| Compound | Case | Functional | Remark | Mole fraction in the saturated vapor at a total pressure of 1 Torr |
|---|---|---|---|---|
| gaseous PbBr2 in the saturated vapor over solid PbBr2 | chain structure, space group Pnma, 4 formula units per primitive cell | r2SCAN-D4//rev-vdW-DF2 | the same calculation in rev-vdW-DF2 missed its lab check on differences between like compounds; melting and decomposition are ignored; the crystal's vibrations may need more k-points | 0.94 |